## orthorhombic AlFe [Imma, orthorhombic]
revTPSS results
formation energy: -0.26 eV per atom
experiment: AlFe (Pm-3m): formation enthalpy -51.04 kJ/mol (298 K)

## cubic O24Re3Sr8Ti5 [Pm-3m, cubic]
r2SCAN+U, by a search for non-collinear orders results
net magnetic moment (non-collinear calculation): 0.00 μB per formula unit

## tetragonal GeSSi [P4/mmm, tetragonal]
r2SCAN+rVV10 results
mass per unit volume: 2.81 g/cm^3
energy above the convex hull of competing phases: 128 meV/atom
cohesive energy per atom: 4.23 eV per atom

## monoclinic Mn2MoO6 [P2/c, monoclinic]
r2SCAN+U results
maximum on-site magnetic moment: 4.09 Bohr magnetons
μ_0M_s: 0.90 T
energy gain of the FM state over the most stable alternative spin configuration: 1 meV per magnetic atom